[PBEsol] L10 GaTi (P4/mmm): DOS within ~0.2 eV of EF = 0.685 states/eV per atom, mean Fermi speed = 4.261 10⁵ m/s
[revPBE] hcp Y (P63/mmc), at 6 GPa: DOS within ~0.2 eV of EF = 1.788 states/eV per atom
[LAK] AuITe2 (Pmma), biaxially strained by -3% in the (001) plane (remark: doubtful): DOS within ~0.2 eV of EF = 0.100 states/eV per atom
[PW91] Si2GeSn (R3m), +4.5% shear strain between [11-20] and [0001]: DOS within ~0.2 eV of EF = 0.055 states/eV per atom, total energy per atom referenced to zero strain = 6.067 meV atom⁻¹, shear stress σs = 1.697 GPa
[PBEsol] ordered Sb1.5P2.5Ga (R3m): DOS within ~0.2 eV of EF = 0.281 states/eV per atom
[PBEsol] titanium monosilicide (Cmmm), ε_[010] = +2%, uniaxial: DOS within ~0.2 eV of EF = 0.591 states/eV per atom, total energy per atom referenced to zero strain = 1.983 meV atom⁻¹, uniaxial tensile stress (negative in compression) = 2.067 GPa
[LDA] epsilon-Cu3Sn (Pmmn): DOS within ~0.2 eV of EF = 0.252 states/eV per atom
[PBE] Ni2PtRuSi4 (Pm), biaxially strained by +1.6% in the (001) plane: DOS within ~0.2 eV of EF = 0.329 states/eV per atom, total energy per atom referenced to zero strain = 5.860 meV atom⁻¹, direction-averaged in-plane stress σip (positive for tension) = 4.299 GPa
[PBE] OsBC (P63mc): DOS within ~0.2 eV of EF = 0.493 states/eV per atom
[PBE] CSn5 (P3m1): DOS within ~0.2 eV of EF = 0.274 states/eV per atom
[SCAN] AlB2-type VB2 (P6/mmm): DOS within ~0.2 eV of EF = 0.369 states/eV per atom, mean Fermi speed = 5.204 10⁵ m/s
[r²SCAN] CSi7 (Amm2), ε_[010] = +1%, uniaxial: DOS within ~0.2 eV of EF = 0.072 states/eV per atom
[PBE] HfV3Si4 (Pmm2), -2% biaxial strain in the (100) plane: DOS within ~0.2 eV of EF = 0.623 states/eV per atom, total energy per atom referenced to zero strain = 3.550 meV atom⁻¹, direction-averaged in-plane stress σip (positive for tension) = -1.959 GPa
[r²SCAN] MnFe2Si (Fm-3m), +2% uniaxial strain along [111]: DOS within ~0.2 eV of EF = 0.912 states/eV per atom, mean Fermi speed = 1.538 10⁵ m/s, spin polarization near the Fermi level = 99.25 %, max. atomic spin moment ms = 2.868 μ_B
[PBE] K2O6WZr (P4/mmm), 3 GPa: DOS within ~0.2 eV of EF = 0.096 states/eV per atom
[LAK] N5NbTi2Zr2 (Immm), biaxially strained by +1.5% in the (100) plane: DOS within ~0.2 eV of EF = 0.390 states/eV per atom
[PBE] Zr6CoAl2 (P-62m), +4.5% uniaxial strain along [11-20] (remark: doubtful: the k-mesh, or the interpolation on it, may be too coarse): DOS within ~0.2 eV of EF = 1.132 states/eV per atom
[TPSS] ordered IrNiSi0.5Ge1.5 (Pm), 16 GPa (remark: doubtful: the k-mesh, or the interpolation on it, may be too coarse): DOS within ~0.2 eV of EF = 0.342 states/eV per atom
[rev-vdW-DF2] KN2NaPb (P-4m2), ε_[110] = -0.75%, uniaxial (remark: doubtful): DOS within ~0.2 eV of EF = 0.151 states/eV per atom
[MS2] NbSe2Te2W (P3m1): DOS within ~0.2 eV of EF = 0.540 states/eV per atom
[r²SCAN] FeMnNiPd (P4mm): DOS within ~0.2 eV of EF = 0.610 states/eV per atom, mean Fermi speed = 3.959 10⁵ m/s, spin polarization near the Fermi level = -57.99 %, max. atomic spin moment ms = 3.898 μ_B
[PBE] GaSn (P63/mmc): DOS within ~0.2 eV of EF = 0.440 states/eV per atom, mean Fermi speed = 10.75 10⁵ m/s
[MS2] AlLa2MnO6 (P4/mmm), 10 GPa (remark: doubtful: the run may have ended in a false, metastable or unconverged electronic or spin state): DOS within ~0.2 eV of EF = 0.181 states/eV per atom, spin polarization near the Fermi level = -96.94 %, max. atomic spin moment ms = 1.757 μ_B
[PBEsol] CoPd (R-3m), biaxially strained by -1.5% in the (10-10) plane: DOS within ~0.2 eV of EF = 1.086 states/eV per atom, mean Fermi speed = 3.567 10⁵ m/s, spin polarization near the Fermi level = -74.55 %, max. atomic spin moment ms = 1.968 μ_B, total energy per atom referenced to zero strain = 6.881 meV atom⁻¹, direction-averaged in-plane stress σip (positive for tension) = -5.872 GPa; vs measured: unstrained CoPd (phase not stated): ordered moment = 1.97 μB (for Co, neutron diffraction)